{"formula": "Mg₂Ra₃Sb₄", "sg": "C2/m", "xc": "r2SCAN+rVV10", "average atomic basin volume of radium from Bader analysis [Å³]": 34.3, "average atomic basin volume of magnesium from Bader analysis [Å³]": 8.4, "average atomic basin volume of antimony from Bader analysis [Å³]": 53.9}
{"formula": "Al₅Pt₃La", "sg": "Pnma", "xc": "DFT-r2SCAN", "average atomic basin volume of lanthanum from Bader analysis [Å³]": 21.1, "average atomic basin volume of platinum from Bader analysis [Å³]": 33.8, "average atomic basin volume of aluminum from Bader analysis [Å³]": 7.2}
{"formula": "C₃H₉NOSi", "sg": "P2₁/c", "xc": "r2SCAN+rVV10", "average atomic basin volume of nitrogen from Bader analysis [Å³]": 14.3, "average atomic basin volume of hydrogen from Bader analysis [Å³]": 8.6, "average atomic basin volume of silicon from Bader analysis [Å³]": 5.0, "average atomic basin volume of carbon from Bader analysis [Å³]": 9.4, "average atomic basin volume of oxygen from Bader analysis [Å³]": 14.1}
{"formula": "Ag₃Cu₂Pd₇", "sg": "Fmmm", "xc": "DFT-r2SCAN", "average atomic basin volume of palladium from Bader analysis [Å³]": 15.8, "average atomic basin volume of copper from Bader analysis [Å³]": 11.8, "average atomic basin volume of silver from Bader analysis [Å³]": 15.1}
{"formula": "Tb₂BaTe₄", "sg": "Pnma", "xc": "r2SCAN+rVV10", "average atomic basin volume of barium from Bader analysis [Å³]": 28.6, "average atomic basin volume of terbium from Bader analysis [Å³]": 18.4, "average atomic basin volume of tellurium from Bader analysis [Å³]": 45.7}
{"formula": "Fr₅Sb₂Br₁₂", "sg": "C2/m", "xc": "r2SCAN+rVV10", "average atomic basin volume of francium from Bader analysis [Å³]": 42.9, "average atomic basin volume of antimony from Bader analysis [Å³]": 19.0, "average atomic basin volume of bromine from Bader analysis [Å³]": 39.6}
{"formula": "MoF₃", "sg": "Pm-3m", "xc": "r2SCAN+U", "average atomic basin volume of molybdenum from Bader analysis [Å³]": 12.9, "average atomic basin volume of fluorine from Bader analysis [Å³]": 15.9}
{"formula": "Mn₉Nb₂Sc", "sg": "C2/m", "xc": "DFT-r2SCAN", "average atomic basin volume of scandium from Bader analysis [Å³]": 11.8, "average atomic basin volume of niobium from Bader analysis [Å³]": 17.2, "average atomic basin volume of manganese from Bader analysis [Å³]": 15.0}
{"formula": "NbRbH₂Cl₈", "sg": "P-1", "xc": "r2SCAN+rVV10", "average atomic basin volume of rubidium from Bader analysis [Å³]": 28.9, "average atomic basin volume of niobium from Bader analysis [Å³]": 10.7, "average atomic basin volume of hydrogen from Bader analysis [Å³]": 3.7, "average atomic basin volume of chlorine from Bader analysis [Å³]": 31.5}
{"formula": "GaHg₂LiCl₄", "sg": "Fddd", "xc": "r2SCAN+rVV10", "average atomic basin volume of lithium from Bader analysis [Å³]": 3.8, "average atomic basin volume of mercury from Bader analysis [Å³]": 41.4, "average atomic basin volume of gallium from Bader analysis [Å³]": 10.6, "average atomic basin volume of chlorine from Bader analysis [Å³]": 32.4}
{"formula": "CsNa₃N₄O₁₂", "sg": "R32", "xc": "DFT-r2SCAN", "average atomic basin volume of cesium from Bader analysis [Å³]": 33.2, "average atomic basin volume of sodium from Bader analysis [Å³]": 8.8, "average atomic basin volume of nitrogen from Bader analysis [Å³]": 6.1, "average atomic basin volume of oxygen from Bader analysis [Å³]": 17.2}
{"formula": "RbK2PuI8", "sg": "P-1", "xc": "r2SCAN+U", "average atomic basin volume of rubidium from Bader analysis [Å³]": 34.2, "average atomic basin volume of potassium from Bader analysis [Å³]": 23.3, "average atomic basin volume of plutonium from Bader analysis [Å³]": 21.5, "average atomic basin volume of iodine from Bader analysis [Å³]": 52.9}
{"formula": "SnP₃O₉", "sg": "P312", "xc": "DFT-r2SCAN", "average atomic basin volume of tin from Bader analysis [Å³]": 15.2, "average atomic basin volume of phosphorus from Bader analysis [Å³]": 2.9, "average atomic basin volume of oxygen from Bader analysis [Å³]": 17.2}
{"formula": "C₂₄H₁₂Cl₄N₄O₂S₈", "sg": "P-1", "xc": "r2SCAN+rVV10", "average atomic basin volume of carbon from Bader analysis [Å³]": 9.6, "average atomic basin volume of hydrogen from Bader analysis [Å³]": 5.3, "average atomic basin volume of oxygen from Bader analysis [Å³]": 15.2, "average atomic basin volume of nitrogen from Bader analysis [Å³]": 14.6, "average atomic basin volume of sulfur from Bader analysis [Å³]": 22.8, "average atomic basin volume of chlorine from Bader analysis [Å³]": 27.7}
{"formula": "La₂LiCsS₄", "sg": "Cmcm", "xc": "r2SCAN+rVV10", "average atomic basin volume of cesium from Bader analysis [Å³]": 36.5, "average atomic basin volume of lithium from Bader analysis [Å³]": 3.5, "average atomic basin volume of lanthanum from Bader analysis [Å³]": 21.7, "average atomic basin volume of sulfur from Bader analysis [Å³]": 34.7}
{"formula": "Hf5CrSb2", "sg": "I4/mcm", "xc": "DFT-r2SCAN", "average atomic basin volume of hafnium from Bader analysis [Å³]": 17.6, "average atomic basin volume of chromium from Bader analysis [Å³]": 19.9, "average atomic basin volume of antimony from Bader analysis [Å³]": 29.5}
{"formula": "AlZn₄Au₃La₂", "sg": "P-4m2", "xc": "DFT-r2SCAN", "average atomic basin volume of lanthanum from Bader analysis [Å³]": 22.5, "average atomic basin volume of gold from Bader analysis [Å³]": 26.3, "average atomic basin volume of zinc from Bader analysis [Å³]": 16.5, "average atomic basin volume of aluminum from Bader analysis [Å³]": 14.5}
{"formula": "SrRh3P2", "sg": "C2/m", "xc": "DFT-r2SCAN", "average atomic basin volume of strontium from Bader analysis [Å³]": 15.8, "average atomic basin volume of rhodium from Bader analysis [Å³]": 16.6, "average atomic basin volume of phosphorus from Bader analysis [Å³]": 15.7}
{"formula": "AuTiZr₂O", "sg": "P4/mmm", "xc": "DFT-r2SCAN", "average atomic basin volume of zirconium from Bader analysis [Å³]": 14.8, "average atomic basin volume of titanium from Bader analysis [Å³]": 12.5, "average atomic basin volume of gold from Bader analysis [Å³]": 29.5, "average atomic basin volume of oxygen from Bader analysis [Å³]": 9.9}
{"formula": "K2TcI6", "sg": "P21/c", "xc": "r2SCAN+rVV10", "average atomic basin volume of potassium from Bader analysis [Å³]": 22.7, "average atomic basin volume of technetium from Bader analysis [Å³]": 16.0, "average atomic basin volume of iodine from Bader analysis [Å³]": 47.0}
{"formula": "Al₅CuIrBa", "sg": "Imm2", "xc": "DFT-r2SCAN", "average atomic basin volume of barium from Bader analysis [Å³]": 25.6, "average atomic basin volume of iridium from Bader analysis [Å³]": 39.9, "average atomic basin volume of copper from Bader analysis [Å³]": 27.7, "average atomic basin volume of aluminum from Bader analysis [Å³]": 12.2}
{"formula": "CuPd₂MgH", "sg": "P4/mmm", "xc": "DFT-r2SCAN", "average atomic basin volume of magnesium from Bader analysis [Å³]": 5.4, "average atomic basin volume of palladium from Bader analysis [Å³]": 19.2, "average atomic basin volume of copper from Bader analysis [Å³]": 13.0, "average atomic basin volume of hydrogen from Bader analysis [Å³]": 2.9}
{"formula": "NiNb₂Ge₂", "sg": "C2/m", "xc": "DFT-r2SCAN", "average atomic basin volume of niobium from Bader analysis [Å³]": 15.1, "average atomic basin volume of nickel from Bader analysis [Å³]": 12.6, "average atomic basin volume of germanium from Bader analysis [Å³]": 16.4}
{"formula": "ZnNb₃Ta₄", "sg": "P4/mmm", "xc": "DFT-r2SCAN", "average atomic basin volume of tantalum from Bader analysis [Å³]": 18.3, "average atomic basin volume of niobium from Bader analysis [Å³]": 17.1, "average atomic basin volume of zinc from Bader analysis [Å³]": 15.4}
{"formula": "C26H26N2S4", "sg": "P1", "xc": "r2SCAN+rVV10", "average atomic basin volume of carbon from Bader analysis [Å³]": 10.0, "average atomic basin volume of hydrogen from Bader analysis [Å³]": 6.8, "average atomic basin volume of nitrogen from Bader analysis [Å³]": 11.2, "average atomic basin volume of sulfur from Bader analysis [Å³]": 25.3}
{"formula": "Sc6IrGa3", "sg": "P21/m", "xc": "DFT-r2SCAN", "average atomic basin volume of scandium from Bader analysis [Å³]": 12.6, "average atomic basin volume of iridium from Bader analysis [Å³]": 32.6, "average atomic basin volume of gallium from Bader analysis [Å³]": 28.1}
{"formula": "Zn₄AuMg₅", "sg": "P4/mmm", "xc": "DFT-r2SCAN", "average atomic basin volume of magnesium from Bader analysis [Å³]": 6.2, "average atomic basin volume of gold from Bader analysis [Å³]": 30.9, "average atomic basin volume of zinc from Bader analysis [Å³]": 28.0}
{"formula": "Ba₂RbSbO₅", "sg": "Immm", "xc": "DFT-r2SCAN", "average atomic basin volume of rubidium from Bader analysis [Å³]": 25.6, "average atomic basin volume of barium from Bader analysis [Å³]": 24.4, "average atomic basin volume of antimony from Bader analysis [Å³]": 9.2, "average atomic basin volume of oxygen from Bader analysis [Å³]": 15.3}
{"formula": "PdLaBa₂", "sg": "P4/nmm", "xc": "DFT-r2SCAN", "average atomic basin volume of barium from Bader analysis [Å³]": 60.6, "average atomic basin volume of lanthanum from Bader analysis [Å³]": 28.7, "average atomic basin volume of palladium from Bader analysis [Å³]": 35.8}
{"formula": "SrCa5", "sg": "Cmmm", "xc": "DFT-r2SCAN", "average atomic basin volume of strontium from Bader analysis [Å³]": 32.3, "average atomic basin volume of calcium from Bader analysis [Å³]": 47.9}
{"formula": "ZnPtHfSc", "sg": "F-43m", "xc": "DFT-r2SCAN", "average atomic basin volume of scandium from Bader analysis [Å³]": 10.6, "average atomic basin volume of hafnium from Bader analysis [Å³]": 14.8, "average atomic basin volume of platinum from Bader analysis [Å³]": 28.3, "average atomic basin volume of zinc from Bader analysis [Å³]": 18.4}
{"formula": "Ga₁₂PtCa₂", "sg": "P4/mmm", "xc": "DFT-r2SCAN", "average atomic basin volume of calcium from Bader analysis [Å³]": 14.6, "average atomic basin volume of platinum from Bader analysis [Å³]": 23.5, "average atomic basin volume of gallium from Bader analysis [Å³]": 19.7}